{"formula": "GaN", "case": "beryllium-boron pair (Be_i–B_Ga), charge +1, spin 1/2, about Cs symmetry, nucleus: N with 1 B at 1.64 Å, 1 Be at 1.80 Å and 3 Ga at 2.04 to 2.11 Å, 1.64 Å from the atom with the most spin, mean of 2 alike", "xc": "r²SCAN on HSE06 geometries", "remark": "this charge is never the stable one; in a test radical the isotropic part was over 25% off the all-electron value", "¹⁴N isotropic hyperfine coupling constant [MHz]": 20.4, "dipolar hyperfine coupling T of ¹⁴N (A∥ = A_iso + 2T) [MHz]": 2.84}
{"formula": "wurtzite AlN", "sg": "P63mc", "case": "Zr on Al's site, charge 0, spin 1/2, about Cs symmetry, nucleus: N with 3 Al at 1.85 to 1.87 Å and 1 Zr at 2.13 Å, 2.13 Å from the atom with the most spin", "xc": "HSE06", "¹⁴N isotropic hyperfine coupling constant [MHz]": -0.48, "dipolar hyperfine coupling T of ¹⁴N (A∥ = A_iso + 2T) [MHz]": 2.11, "integrated spin magnetization in the atom's Voronoi volume [electrons]": 0.054, "integrated p spin density inside the atomic PAW sphere [electrons]": 0.012}